{"formula": "ordered Cd0.75Zn0.25Te", "sg": "#215", "xc": "G0W0 with the Wannier-Mott model (from r²SCAN)", "remark": "with the binding by the Wannier-Mott model", "theoretical optical gap by G0W0 and the Bethe-Salpeter equation [eV]": 1.87, "energy of the lowest direct exciton by G0W0 and the Bethe-Salpeter equation [eV]": 1.87}
{"formula": "breyite (CaSiO3)", "sg": "P-1", "xc": "G0W0 with the Bethe-Salpeter equation (from r²SCAN)", "theoretical optical gap by G0W0 and the Bethe-Salpeter equation [eV]": 7.30, "energy of the lowest direct exciton by G0W0 and the Bethe-Salpeter equation [eV]": 7.30, "theoretical binding energy of the exciton that the optical gap counts [eV]": 0.69}
{"formula": "Cl1 F2 Sc1", "sg": "#63", "xc": "G0W0 with the Bethe-Salpeter equation (from r²SCAN)", "theoretical optical gap by G0W0 and the Bethe-Salpeter equation [eV]": 6.01, "energy of the lowest direct exciton by G0W0 and the Bethe-Salpeter equation [eV]": 6.09, "theoretical binding energy of the exciton that the optical gap counts [eV]": 1.66}
{"formula": "Sn12Ge11TeO48", "sg": "P2/m", "xc": "G0W0 with the Wannier-Mott model (from r²SCAN)", "remark": "with the binding by the Wannier-Mott model", "theoretical optical gap by G0W0 and the Bethe-Salpeter equation [eV]": 1.23}